Formula & Space group & System & Method & Remark & Spin-summed Fermi surface area [Å⁻²] & Average Fermi velocity [×10⁵ m/s] & N(E$_{F}$) [states/(eV atom)] \\
\hline
Ta$_{3}$AlC$_{2}$ MAX phase & - & - & HSE06 & not checked against measurements; this method found a gap on its coarse mesh, which may be false & 3.51 & 5.70 & 0.0515 \\
C54 TiGe2 & Fddd & with a the shortest axis and c the longest & RPBE & not checked against measurements & 21.1 & 6.55 & 0.375 \\
SrAg$_{2}$Si$_{2}$ & I4/mmm & - & RPBE & not checked against measurements & 19.3 & 8.49 & 0.302 \\
VRh3 & Pm-3m & - & RPBE & not checked against measurements & 32.7 & 5.48 & 0.604 \\
rock-salt ZrN & Fm-3m & - & r²SCAN + spin-orbit coupling & not checked against measurements & 45.5 & 10.8 & 0.324 \\
TiPt$_{8}$ & I4/mmm & - & LAK & not checked against measurements & 40.2 & 5.58 & 0.943 \\
Ti$_{5}$Si$_{3}$ & P6$_{3}$/mcm & - & PBEsol & not checked against measurements & 14.2 & 2.78 & 0.501 \\
Ru$_{2}$Si & Pnma & - & LAK & not checked against measurements & 24.6 & 3.42 & 0.723 \\
D022-TiGa$_{3}$ & - & - & r2SCAN & not checked against measurements & 21.3 & 6.80 & 0.324 \\
Os2Al3 & I4/mmm & - & HSE06 & not checked against measurements & 17.3 & 7.64 & 0.204 \\
Ni$_{5}$Al$_{3}$ & Cmmm & with the a axis shorter than b & HSE06 & not checked against measurements; this method has a lower state, which isn't used & 23.8 & 6.03 & 0.319 \\
Heusler ScCu$_{2}$In & Fm$\bar{3}$m & - & r²SCAN + spin-orbit coupling & not checked against measurements & 22.5 & 6.81 & 0.375 \\
Nb$_{2}$SnC MAX phase & - & - & LAK & not checked against measurements & 26.0 & 7.22 & 0.393 \\
h-HfRuP & - & - & TASK & not checked against measurements; the lattice has imaginary phonons at 295 K in one or more functionals & 18.4 & 3.18 & 0.687 \\
hexagonal MoP & - & - & HSE06 & not checked against measurements & 25.9 & 8.22 & 0.307 \\
Ni3Sn & Pmmn & with the a axis shorter than b & LAK & not checked against measurements & 29.8 & 4.25 & 0.574 \\
Ni2VAl & Fm-3m & - & r2SCAN & not checked against measurements; the lattice has imaginary phonons at 295 K in one or more functionals & 27.5 & 2.87 & 0.740 \\
Li$_{2}$AgIn & F$\bar{4}$3m & - & r²SCAN + spin-orbit coupling & not checked against measurements & 31.1 & 11.2 & 0.310 \\
ScCu$_{2}$ & I4/mmm & - & HSE06 & not checked against measurements & 21.6 & 7.59 & 0.295 \\
W & - & - & r²SCAN + spin-orbit coupling & not checked against measurements & 29.8 & 9.69 & 0.340 \\
delta-AuSn & P6$_{3}$/mmc & - & r²SCAN + spin-orbit coupling & not checked against measurements & 26.6 & 12.0 & 0.328 \\
RhTe & P6$_{3}$/mmc & - & RPBE & not checked against measurements & 30.7 & 6.64 & 0.638 \\
LiNi2Sn & Fm-3m & - & PBEsol & not checked against measurements; the lattice has imaginary phonons at 295 K in one or more functionals & 42.3 & 6.21 & 0.577 \\
LiPd2Sn & Fm-3m & - & r2SCAN & not checked against measurements; the lattice has imaginary phonons at 295 K in one or more functionals & 36.9 & 9.82 & 0.371 \\
SrAu$_{5}$ & P6/mmm & - & PBEsol & not checked against measurements & 21.9 & 9.63 & 0.321 \\
C40 VSi$_{2}$ & P6$_{2}$22 & - & HSE06 & not checked against measurements & 14.9 & 4.10 & 0.365 \\
Au$_{3}$Cd & Pm$\bar{3}$m & - & r2SCAN & not checked against measurements & 34.7 & 13.7 & 0.284 \\
L12 Pt$_{3}$Ag & - & - & RPBE & not checked against measurements & 43.1 & 5.54 & 0.986 \\
Li & Im$\bar{3}$m & - & PBEsol & not checked against measurements & 32.5 & 8.68 & 0.473 \\
ZrNi2Al5 & I4/mmm & - & r²SCAN + spin-orbit coupling & not checked against measurements & 18.2 & 6.01 & 0.289 \\
B2 RuSi & - & - & r²SCAN + spin-orbit coupling & not checked against measurements & 16.7 & 11.6 & 0.115 \\
A15 Mo$_{3}$Al & - & - & TASK & not checked against measurements & 21.0 & 5.54 & 0.384 \\